Simulation summary

formula	system	theory	remark	initial-state Zn 1s binding-energy shift (relative to its element's mean in the defect-free film) [eV]	initial-state Zn 1s binding-energy shift (relative to the same atom without the defect) [eV]
amorphous Ga-Zn mixed oxide with a molar Ga-to-Zn ratio of 1:5	Zn atom (bonded to 4 O; 3.19 Å from the defect) at interstitial H (charge -1; as a hydroxyl; nearest metals Zn at 2.5 Å, Zn at 2.5 Å, Zn at 2.8 Å, Zn at 2.9 Å and Ga at 3.0 Å)	r2SCAN	not checked against measurements; a learned potential made the glass; metals trap two of the electrons, and in HSE06 such forms are almost never as stable as charge +1; includes a lasting rearrangement of the glass; without the cell's charged background, about 0.2 eV higher per unit of positive charge; with the core hole its sign may differ	-0.17	0.22
amorphous In-Zn mixed oxide with a molar In-to-Zn ratio of 1:2	Zn atom (bonded to 4 O; 3.19 Å from the defect) at interstitial H (charge -1; as H on metal; nearest metals Zn at 1.8 Å, In at 1.9 Å, In at 2.3 Å, Zn at 2.8 Å and Zn at 3.2 Å)	r2SCAN	not checked against measurements; a learned potential made the glass; usually not the lowest form at this charge; includes a lasting rearrangement of the glass; without the cell's charged background, about 0.2 eV higher per unit of positive charge; with the core hole its sign may differ	-0.16	0.02
amorphous In-Zn mixed oxide with a molar In-to-Zn ratio of 1:5	Zn atom (bonded to 4 O; 3.21 Å from the defect) at an O vacancy holding two H (charge 0; as two H on metals; the missing O was bonded to 2 In and 2 Zn; nearest metals Zn at 2.1 Å, Zn at 2.1 Å, In at 2.2 Å, In at 2.8 Å and Zn at 3.2 Å)	r2SCAN	not checked against measurements; a learned potential made the glass; with the core hole its sign may differ	0.23	-0.26
amorphous In-Ga-Zn oxide (In:Ga:Zn = 1:1:4)	Zn atom (neighbours O at 1.97, 1.99, 2.27 and 2.29 Å; H at 1.64 Å; nearest metal Ga at 2.87 Å; 1.64 Å from the defect) at interstitial H (charge -1; as H on metal; nearest metals Zn at 1.6 Å, Zn at 1.7 Å, In at 2.9 Å, In at 2.9 Å and Zn at 3.0 Å)	r2SCAN	not checked against measurements; a learned potential made the glass; usually not the lowest form at this charge; without the cell's charged background, about 0.2 eV higher per unit of positive charge; with the core hole its sign may differ	0.38	0.24
amorphous Ga-Zn mixed oxide with a molar Ga-to-Zn ratio of 1:2	Zn atom (bonded to 3 O; to 4 O without the defect; 3.63 Å from the defect) at interstitial H (charge -1; as a hydroxyl; nearest metals Zn at 2.5 Å, Zn at 2.6 Å, Ga at 2.7 Å, Zn at 2.7 Å and Ga at 2.7 Å)	r2SCAN	not checked against measurements; a learned potential made the glass; metals trap two of the electrons, and in HSE06 such forms are almost never as stable as charge +1; includes a lasting rearrangement of the glass; without the cell's charged background, about 0.2 eV higher per unit of positive charge; with the core hole its sign may differ	0.70	0.41
amorphous In-Ga-Zn-O (In:Ga:Zn = 1:3:6)	Zn atom (bonded to 4 O; 3.93 Å from the defect) at an O vacancy with one H 3.6 Å away (charge -1; as H on metal; the missing O was bonded to 4 Zn; the metals nearest to the vacant site are Zn at 1.6 Å, In at 1.6 Å, Zn at 1.9 Å, Zn at 3.3 Å and Zn at 3.5 Å)	r2SCAN	not checked against measurements; a learned potential made the glass; metals trap two of the electrons, and in HSE06 such forms are almost never as stable as charge +1; without the cell's charged background, about 0.2 eV higher per unit of positive charge; with the core hole its sign may differ	-0.04	0.13
amorphous In-Zn mixed oxide with a molar In-to-Zn ratio of 2:1	Zn atom (bonded to 5 O; 3.87 Å from the defect) at two interstitial H from a split H2 (charge 0; as one H on metal and a hydroxyl; the metals nearest to either H are Zn at 1.6 Å, Zn at 2.4 Å, In at 2.5 Å, Zn at 2.6 Å and In at 2.7 Å)	r2SCAN	not checked against measurements; a learned potential made the glass; with the core hole its sign may differ	0.10	0.01
amorphous Ga-Zn mixed oxide with a molar Ga-to-Zn ratio of 1:1	Zn atom (bonded to 3 O; 3.67 Å from the defect) at an O vacancy (charge 0; the missing O was bonded to 2 Ga and 1 Zn; nearest metals Ga at 1.5 Å, Ga at 1.6 Å, Zn at 2.3 Å, Zn at 3.3 Å and Ga at 3.6 Å)	r2SCAN	not checked against measurements; a learned potential made the glass; with the core hole its sign may differ	0.67	0.09
amorphous In-Ga-Zn-O (In:Ga:Zn = 2:1:3)	Zn atom (bonded to 4 O; 3.27 Å from the defect) at an O vacancy (charge 0; the missing O was bonded to 3 In and 1 Zn; nearest metals In at 1.9 Å, Zn at 2.3 Å, In at 2.4 Å, In at 2.5 Å and Zn at 2.8 Å)	r2SCAN	not checked against measurements; a learned potential made the glass; it may ionize in a larger cell; with the core hole its sign may differ	0.12	0.26
amorphous In-Zn mixed oxide with a molar In-to-Zn ratio of 1:3	Zn atom (bonded to 4 O; 2.37 Å from the defect) (the lower in shift of 2 such) at interstitial H (charge -1; as H on metal; nearest metals Zn at 1.6 Å, Zn at 2.4 Å, Zn at 2.4 Å, Zn at 2.7 Å and Zn at 3.2 Å)	r2SCAN	not checked against measurements; a learned potential made the glass; usually not the lowest form at this charge; includes a lasting rearrangement of the glass; without the cell's charged background, about 0.2 eV higher per unit of positive charge; with the core hole its sign may differ	-0.54	-0.16